Computed values

HSE06-D3(BJ)//r²SCAN+rVV10 run on otherwise H-covered Si(110), reaction Br* + H* → HBr(g) (recombinative desorption) at two top atoms that face each other across a trough (Si-Br and Si-H), 1.25 nm² cell (remark: not checked against measurements) finished: ΔE_rxn (separated products) = 3.24 eV, ΔE_rxn (adsorbed products, before desorption) = 2.89 eV, desorption energy of the gas-phase product = 0.35 eV
optB88-vdW//rev-vdW-DF2 run on the reaction SiI3* → SiI2* + I* on Si-terminated HfSi(210) (axes b < c < a) (remark: not checked against measurements; an adsorbate has partly split) finished: reaction energy for separately adsorbed reactants and products = -0.35 eV
rev-vdW-DF2 run on elementary step cyclo[CCH(O)CH2CH2CHCHCH2CH2]* + O* -> cyclo[CCH(O)CH2CH2CCHCH2CH2]* + OH* on the Rh(100) surface (remark: not checked against measurements) finished: reaction energy for separately adsorbed reactants and products = -0.34 eV
rev-vdW-DF2//r²SCAN+rVV10 run on bare AlN(11-20) surface, reaction Sc (adatom) + Al (top layer) → Sc (top layer) + Al (adatom) (an adatom's exchange into the top layer), 1.07 nm² cell (remark: not checked against measurements) finished: net energy change on reaction, ΔE = -1.36 eV
r²SCAN+rVV10//rev-vdW-DF2 run on CNH* → CN* + H* step on a θ-CuAl2(101) slab with mixed Al/Cu termination (remark: not checked against measurements) finished: reaction energy for separately adsorbed reactants and products = -0.31 eV
optB88-vdW//rev-vdW-DF2 run on the reaction SiH2I2* → SiH2I* + I* on Si-terminated Mo3Si(110) precovered with 8.9 Cl per nm², 1.35 nm² cell (remark: not checked against measurements; it may split as it lands; the layer rearranges into a higher form than its reference, and a lower one may exist) finished: reaction energy for separately adsorbed reactants and products = 1.76 eV
r²SCAN+rVV10//rev-vdW-DF2 run on I loss from SiH2I2* to give SiH2I* and I* on the Si-terminated (112) facet of tetragonal-phase MoSi2 already carrying 14.5 F adatoms per nm², 1.24 nm² cell (remark: not checked against measurements; the surface itself rearranges; an adsorbed state may be short-lived; the layer rearranges into a higher form than its reference, and a lower one may exist; the layer has a lower arrangement that the search missed; may include a further rebuilding of the surface) finished: reaction energy for separately adsorbed reactants and products = -0.27 eV
r²SCAN+rVV10//rev-vdW-DF2 run on bond scission of adsorbed Al(C2H5)2F that gives Al(C2H5)F* and C2H5* on the Al-terminated (10-11) surface of Ni2Al3 (remark: this method puts whole depositions too far uphill) finished: reaction energy for separately adsorbed reactants and products = -0.37 eV